[HISS] F_i in a-In-Zn-O (In:Zn = 1:5) (remark: a learned potential made the glass; not checked against measurements; a lower hop is often missed; one hop doesn't show how mobile it is): σ(E_a) over sites, lowest single hop of F, q = -1 = 0.47 eV
[LDA on r2SCAN+rVV10 geometries] a free-standing (110) film of 6 cation layers cut from rutile (P42/mnm) TiO2, 2×1 cell, bare, doped with 1 Al for Ti and 1 interstitial H per 38 Å² cell, dopants in the second cation layer (remark: the same calculation in r2SCAN+rVV10 missed its lab check): energy of segregation from the centre of the film (negative if exothermic) = -0.161 eV per Al
[harmonic transition-state theory on optB88-vdW//rev-vdW-DF2] the reaction Cu(cyclo[CCH2CH2CHCHCH2CH2CH])(hfac)* → Cu(hfac)* + cyclo[CCH2CH2CHCHCH2CH2CH]* on Al/Cu-terminated θ-CuAl2(101), hfac: hexafluoroacetylacetonate (remark: the same calculation in rev-vdW-DF2 missed its lab check on barriers; the saddle has no imaginary mode on a rigid slab; the barrier may be too low, as DFT didn't follow the whole path): log10 k_fwd (s⁻¹) at 200 °C = 9.4, log10 k_fwd (s⁻¹) at 300 °C = 10.0, log10 k_fwd (s⁻¹) at 400 °C = 10.4, lg(k_rev/s⁻¹) at 300 °C, site-normalised, unit coverages = 5.2
[HSE06 hybrid DFT] zinc-blende InP, nearest-neighbor P_{In}–P_{In} pair, charge -1, spin 1/2, about C1 symmetry, nucleus: In with 4 P at 2.54 to 2.66 Å, 4.39 Å from the atom with the most spin (remark: this charge is never the stable one; the isotropic part lacks core polarization): smallest-magnitude principal component of the indium-115 hyperfine interaction = 264 MHz, intermediate-magnitude principal value of the ¹¹⁵In hyperfine tensor = 271 MHz, largest-magnitude principal value of the ¹¹⁵In hyperfine tensor = 293 MHz
[ωB97M-V with measured sublimation enthalpies] reaction WOCl4(g) + 2/3 CH3CH2OH(g) → W(s) + 1/3 CO2(g) + CO(g) + 4 HCl(g) (remark: this method missed its lab check): reaction enthalpy at 298 K = 1.84 eV
[DLPNO-CCSD(T)/CBS//B3LYP-D4 plus ωB97M-V/SMD solvation] aqueous cleavage of the Si-C bond of SiF3-CH=CH2 (a cluster model of a low-k film, as made or after a plasma) by F⁻, associative pathway, 3 additional explicit waters, etchant concentration 1 mol/L (remark: this method missed its lab check; the change with temperature is unreliable): log10(k_Eyring/s⁻¹) per bond at 80 °C with 1 mol/L etchant = -5.5
[TASK on r2SCAN geometries] Ta_Zn-doped Zn2SnO4 (P4122) at 12.5% site fraction, 3.1×10²¹ Ta/cm³, periodically repeated neutral dopants, site with 6 O neighbors and point symmetry 1, r2SCAN lattice constants of the pristine host, no SOC (remark: not checked against measurements; its carriers are neither clearly free nor bound): second-lowest majority-spin Ta d conduction-band level, mean energy above the VBM = 5.56 eV, bottom of the second-lowest Ta d level in the conduction band in the majority-spin channel, referenced to the valence band maximum = 4.83 eV, E_top(second-lowest Ta d level, majority spin, in CB) − E_VBM = 6.11 eV, occupation of the second-lowest majority-spin Ta d level in the CB = 0.0 %, fraction on the tantalum atom of the second-lowest majority-spin Ta d level in the conduction band = 53 %
[r2SCAN meta-GGA] As substituting for Si at the coincidence interface of tetragonal MoSi2(110) with N-terminated WC-type TaN(0001), one solute atom per 0.71 nm², matched at 4:9 surface cells, rotated by 0.1°, TaN strained by 2.8% and 2.5% (remark: not checked against measurements; an idealized interface, with no sites tried inside the TaN): lowest segregation energy, referenced to a substitutional site in bulk MoSi2 (negative values favour segregation) = -0.78 eV
[TASK] interstitial hydrogen near the interface of amorphous SiO2 on (-201) β-Ga2O3, amorphous SiO2 layer, 1.6 Å away from interface 2, bonded to 1 oxygen when the charge is +1 and to 1 gallium when it is -1 (remark: one site in one model; one charge is only metastable; the H stays a proton, with its electrons on the stack's own atoms; its depth differs with its charge; the same calculation in HSE06 missed its lab check): thermodynamic transition level ε(+1/0) relative to the β-Ga2O3 VBM = 5.86 eV
[DD-RSH-CAM] Ge4Se3S (space group P-1), Be_{Ge}, ordered alloy, Wyckoff position 2i with 1 S and 2 Se neighbors at an average distance of 2.53 Å: nearest-neighbour Be–S distance, charge state 0 = 2.02 Å, magnitude of the Be displacement from its lattice site for defect charge 0 = 0.99 Å
[r2SCAN+rVV10] Ag(111) surface carrying 10.4 adsorbed oxygen atoms per nm², with no termination before adsorption, surface unit cell of 0.86 nm² (remark: a rebuilt layer, which a real surface needn't reach): mean QTAIM charge of added oxygen bonded to 4 neighbouring Ag, with at least one such neighbour more than 0.6 Å above it = -0.99 e, average O-Ag bond length for added O bonded to 4 Ag (at least one of them more than 0.6 Å above the O) = 2.212 Å
[r2SCAN meta-GGA] wurtzite GaN (space group P6_3mc), nearest-neighbor Ga_{i}–P_{N} pair, charge +3, Cs symmetry, local vibrational mode: the highest of 3, mainly a stretch of Ga-P, in a phonon gap (remark: its lab check passed, but had no case like this): harmonic frequency ω = 453 cm-1